First-principles data

Within r2SCAN+rVV10, orthorhombic intermetallic BaSrAg$_{2}$Bi$_{2}$ in Pnnm is found to have an atomic volume of 31.2 Å³ per atom.
orthorhombic ordered Ga$_{0.5}$Al$_{1.5}$O$_{3}$ in Pna2$_{1}$ (no spin) was studied in r2SCAN meta-GGA, where its theoretical density equals 4.41 g/cm3 and its atomization energy per atom equals 6.04 eV/atom.
Within DFT (PBEsol), tetragonal intermetallic Ti$_{2}$Co$_{3}$RhIn$_{2}$ in P4/nmm (remark: the magnetic order is undecided) is found to have a net magnetic moment μ of 0.25 μB per atom.
orthorhombic CuMn$_{3}$O$_{4}$ (copper manganese oxide) in Cmmm was studied in r2SCAN+U, where its formation energy per atom equals -1.66 eV/atom.